DFT results

A neutral vacant tellurium site (Vac_Te) (next to 4 Cd) in ordered Cd0.4Hg0.6Se0.4Te0.6 (space group Cm, No. 8) (30-site supercell, all Δμ = 0 relative to the elemental phases) was studied in HSE (remark: doubtful: it includes the strain energy of another functional's geometry), where its formation energy equals 2.68 eV.
Within HSE, a neutral Rh vacancy in V6RhCu (space group Pm-3) (32-atom cell) is found to have a density of states within about 0.4 eV of the Fermi level of 0.776 states/eV per atom.
Neutral antisite magnesium on the ruthenium sublattice (Mg_Ru) in Mg3Y4Ru2 (space group P2/m, No. 10) (supercell of 36 atoms) was studied in HSE, where its density of states within about 0.4 eV of the Fermi level equals 0.641 states/eV per atom.
A neutral Pd-on-S antisite in Pd3Ag2S (space group P4132) (24-atom cell, from the pure elements) was studied in GGA-PBEsol, where its formation energy equals 2.54 eV.
Within r²SCAN, the Cr2SbTe6 (11-20) surface (space group P-31m, No. 162) (film thickness 7.0 Å) (remark: not the ground state; doubtful) is found to have a surface energy of 0.42 J/m2.
AuInSb (space group P3m1, No. 156) was studied in HSE (remark: doubtful: it includes the strain energy of another functional's geometry), where its formation energy equals -0.04 eV/atom.
Within optB88-vdW, a neutral vacant chromium site (Vac_Cr) in W2CrSe4Te2 (space group P3m1, No. 156) (supercell of 36 atoms) (remark: doubtful: the moment doesn't fit the electron count, so bands are partly filled on this k-mesh) is found to have a net spin moment of the cell of 5.032 μB and a largest spin moment on one atom of 1.843 μB.
Within r²SCAN, ordered FePd6Zn0.5Hg0.5 (space group I4/mmm, No. 139) is found to have a magnetic moment of 0.61 μB/atom.
Within r²SCAN+rVV10, neutral antisite selenium on the cadmium sublattice (Se_Cd) in Pb2CdSe2Te (space group Immm, No. 71) (30-site supercell, all Δμ = 0 relative to the elemental phases) is found to have a formation energy of 2.18 eV.
A neutral Ga interstitial in Ga6P2AsSb3 (space group P1) (24-atom cell) was studied in r²SCAN, where its largest shift of a host atom equals 0.174 Å.
Within HSE, neutral antisite copper on the palladium sublattice (Cu_Pd) in CaLaPdCu (space group F-43m, No. 216) (32-site supercell, all Δμ = 0 relative to the elemental phases) (remark: doubtful: it includes the strain energy of another functional's geometry) is found to have a formation energy of 1.47 eV.
Within DD-RSH-CAM, lanthanum substituting for hafnium (La_Hf) in HfNb3O6 (space group R-3, No. 148) (1 of 4 replaced) is found to have a computed widest gap near the Fermi level of 1.284 eV, a computed gap between filled and empty levels of 1.010 eV, a net spin moment of the cell of 1 μB and a largest spin moment on one atom of 0.176 μB.
the β-uranium sesquinitride (0001) surface (film thickness 17.0 Å) was studied in MS1, where its density of states within about 0.2 eV of the Fermi level equals 0.792 states/eV per atom, its spin polarisation near the Fermi level equals 99.32 % and its largest spin moment on one atom equals 1.580 μB.
Tellurium substituting for sulfur (Te_S) (site 1 of 2) in Zn3S2Se (space group P6_3mc, No. 186) (1 of 16 replaced) was studied in optB86b-vdW (remark: doubtful: it includes the strain energy of another functional's geometry), where its substitution energy equals 1.33 eV.
A neutral Sr vacancy in Sr3PtGa3Ge2 (space group P31m) (27-atom cell, from the pure elements) was studied in GGA-PBEsol (remark: doubtful: this method may have relaxed the cell to another structure than the given one), where its formation energy equals 3.01 eV.
Within LDA, K2MnCl4Br2 (space group I4/mmm, No. 139) is found to have a largest spin moment on one atom of 2.781 μB, a magnetocrystalline anisotropy (positive for an easy axis) of -0.050 meV/atom, a magnetocrystalline anisotropy per volume (positive for an easy axis) of -0.306 MJ/m³ and an orbital moment of the most magnetic element of 0.000 μB.